DFT results

formula  symmetry  theory  density of states effective mass of holes [m0]  effective valence band density of states (300 K) [cm^-3]  valence-band separation E_v1 − E_v2 [eV]
SbSeI  P2_1/m  r2SCAN+rVV10  2.1  7.4e+19  0.32